First-principles data

- α-cristobalite SiO2(101) with 4.9 single silanols per nm², etch step (*O)3Si(OH) + FNO(g) → (*O)3SiF + OH(NO)(g) (FNO replacing OH), 1.63 nm² cell: HSE06-D3(BJ)//r2SCAN+rVV10 (remark: r2SCAN+rVV10 missed its lab check on barriers; a lower path may exist) energy barrier from the adsorbed state 0.78 eV, ETS relative to the separated reactants 0.40 eV, reverse barrier from the adsorbed products 1.30 eV, overall barrier including desorption (largest rise from any state to a later one) 0.78 eV
- a-WO3 surface (4.1 OH nm⁻²) representing the native oxide of tungsten, reaction O-H* + Ru(acac)2(CO)2 → O-Ru(acac)(CO)2* + Hacac (Ru(acac)2(CO)2 = bis(acetylacetonato)dicarbonylruthenium), simulation cell cross-section 1.46 nm²: HSE06-D3(BJ)//r2SCAN+rVV10 (remark: r2SCAN+rVV10 missed its lab check on barriers; a higher saddle may lie on the way; one patch of a glass that a learned potential made; the saddle covers only part of the step) reaction barrier from the adsorbed state 0.52 eV, apparent activation energy relative to the separated reactants -0.73 eV